| crystal | symmetry | theory | result |
|---|---|---|---|
| Li2Ag2Sn2SbAs3 | Fmm2 | GGA-PBE | mean distance from As to its 6 nearest neighbours 2.708 Å |
| monoclinic Ta₅SbAs₃ | Cm, monoclinic | GGA-PBEsol | mean distance from As to its 6 nearest neighbours 2.675 Å; mean distance from Sb to its 6 nearest neighbours 2.858 Å |
| orthorhombic Y₃SbAs₂ | Immm, orthorhombic | GGA-PBE | mean distance from As to its 6 nearest neighbours 2.948 Å |